formula; symmetry; theory; result
Cs2TlYBr6; P2_1/c; r²SCAN+rVV10; calculated smallest same-k valence-to-conduction gap with SOC 3.77 eV
SrMg2N2; P-3m1; HSE06; "calculated min. direct gap 2.91 eV; calculated E_g^SOC 2.90 eV"
RbBeH3; P2_1/c; HSE06; "calculated min. direct gap 5.42 eV; calculated E_g^SOC 5.42 eV"
ScMgGe; Pnma; r2SCAN; "minimum magnesium–germanium bond distance d_min 2.69 Å; minimum scandium–germanium bond distance d_min 2.85 Å"